First-principles data

Crystal, Space group, Case, Method, Remark, γ_surf [J/m2]
Zn7GaCrSn3ON11 (110), Pmn2_1, spin polarization neglected, r2SCAN, may be polar, 1.49
Sc2AsTe (20-21), P6_3/mmc, -, r2SCAN+rVV10, -, 1.11
Na2CS3 (10-1), C2/c, -, r2SCAN, -, 0.13
InCr2Te4 (111), Fd-3m, -, r2SCAN, -, 0.37
ordered Cs2Si2Te1.5Se3.5 (130), Cc, -, r2SCAN+rVV10, perhaps lowered by a distortion, 0.23
CuSb2, Fm-3m, (310) surface, r2SCAN+rVV10, -, 0.42
BaPdCu (11-22), P-6m2, -, LDA, -, 0.82
Cs2PaUO6 (210), Fm-3m, -, r2SCAN, -, 0.86